Relaxed structures from a DFT study of gaseous SeCl(NEt2); name: chloro(diethylamido)selenium

They can include metastable forms and fragments. An ion may have rearranged or come apart. Learned potentials proposed many of the starting structures.

The neutral form of SeCl(NEt2) (4 C, 1 Cl, 10 H, 1 N and 1 Se atoms, singlet), relaxed in ωB97X-D3(BJ):
17
pbc="F F F"
Se -1.724 0.139 0.901
Cl -1.811 2.344 0.807
C 1.114 -0.278 2.26
C 1.056 0.18 0.812
N -0.172 -0.214 0.105
C -0.083 0.036 -1.342
C -1.219 -0.571 -2.149
H 2.115 -0.073 2.669
H 0.378 0.247 2.885
H 0.922 -1.36 2.336
H 1.185 1.278 0.751
H 1.89 -0.271 0.25
H -0.019 1.126 -1.529
H 0.875 -0.401 -1.668
H -1.332 -1.642 -1.919
H -1 -0.467 -3.223
H -2.177 -0.072 -1.947

The cation of SeCl(NEt2) (4 C, 1 Cl, 10 H, 1 N and 1 Se atoms, charge +1, doublet), relaxed in ωB97X-D3(BJ):
17
pbc="F F F"
Se -1.328 0.907 1.33
Cl -2.767 1.825 0.107
C 1.162 -0.353 2.165
C 1.143 -0.162 0.659
N -0.08 0.474 0.138
C -0.251 0.556 -1.319
C -1.028 -0.639 -1.866
H 2.11 -0.832 2.447
H 1.115 0.604 2.708
H 0.354 -1.019 2.511
H 1.983 0.474 0.33
H 1.238 -1.128 0.136
H -0.749 1.505 -1.56
H 0.766 0.6 -1.734
H -0.525 -1.588 -1.625
H -1.091 -0.555 -2.96
H -2.052 -0.669 -1.466

The anion of SeCl(NEt2) (4 C, 1 Cl, 10 H, 1 N and 1 Se atoms, charge -1, doublet), relaxed in ωB97X-D3(BJ):
17
pbc="F F F"
Se -0.548 2.582 -0.814
Cl 0.615 -2.879 0.917
C -0.001 0.578 2.151
C 0.727 0.648 0.812
N -0.196 0.923 -0.29
C -0.814 -0.234 -0.941
C 0.034 -0.744 -2.101
H -0.524 1.526 2.363
H 0.723 0.375 2.956
H -0.718 -0.255 2.146
H 1.203 -0.329 0.624
H 1.489 1.442 0.819
H -0.904 -1.04 -0.194
H -1.813 0.069 -1.289
H -0.462 -1.608 -2.572
H 0.182 0.045 -2.857
H 1.008 -1.097 -1.73

The neutral form of Se(NEt2) (4 C, 10 H, 1 N and 1 Se atoms, doublet), relaxed in ωB97X-D3(BJ):
16
pbc="F F F"
Se -2.257 -1.118 0.496
C 0.376 -0.943 -2.001
C -0.361 0.12 -1.19
N -0.696 -0.345 0.152
C 0.299 -0.151 1.202
C 0.156 1.206 1.886
H 0.628 -0.561 -3.003
H 1.312 -1.247 -1.505
H -0.257 -1.835 -2.116
H 0.255 1.032 -1.097
H -1.294 0.406 -1.695
H 1.302 -0.254 0.752
H 0.184 -0.961 1.935
H 0.262 2.031 1.163
H -0.835 1.288 2.357
H 0.926 1.332 2.664

The cation of Se(NEt2) (4 C, 10 H, 1 N and 1 Se atoms, charge +1, singlet), relaxed in ωB97X-D3(BJ):
16
pbc="F F F"
Se 0.529 -0.279 1.918
C 0.149 2.475 0.61
C -0.095 1.301 -0.309
N 0.082 -0.043 0.298
C -0.168 -1.162 -0.648
C -0.004 -2.552 -0.081
H -0.543 2.481 1.465
H 1.181 2.495 0.99
H -0.017 3.395 0.032
H -1.123 1.302 -0.709
H 0.583 1.315 -1.179
H 0.518 -0.982 -1.493
H -1.189 -0.993 -1.029
H 1.021 -2.736 0.274
H -0.705 -2.747 0.745
H -0.219 -3.271 -0.885

The anion of Se(NEt2) (4 C, 10 H, 1 N and 1 Se atoms, charge -1, singlet), relaxed in ωB97X-D3(BJ):
16
pbc="F F F"
Se -1.073 -0.232 1.912
C 0.39 2.397 0.552
C -0.165 1.247 -0.281
N 0.032 -0.048 0.348
C -0.23 -1.114 -0.605
C 0.247 -2.475 -0.112
H -0.117 2.425 1.528
H 1.468 2.253 0.73
H 0.239 3.362 0.036
H -1.244 1.435 -0.495
H 0.358 1.232 -1.26
H 0.307 -0.869 -1.545
H -1.315 -1.174 -0.86
H 1.33 -2.448 0.096
H -0.274 -2.734 0.822
H 0.048 -3.257 -0.867
